1. SrIn₂P₂ (P6₃/mmc), gap: G0W0, wavelength: 589, thickness: 500: r2SCAN with independent particles and G0W0's gap optical absorption coefficient α at 589 nm 2.93 per μm, theoretical maximum solar cell efficiency for a film 500 nm thick 24.8 %
2. Mg4FeH6 (Cmmm), gap: HSE06, wavelength: 589, thickness: 500: an independent-particle absorption spectrum (r2SCAN, shifted to HSE06's gap) (remark: on HSE06's gap) optical absorption coefficient α at 589 nm 18.29 per μm, theoretical maximum solar cell efficiency for a film 500 nm thick 26.7 %, refractive index at a wavelength of 589 nm 3.40, birefringence value (Δn) at λ = 589 nm 0.860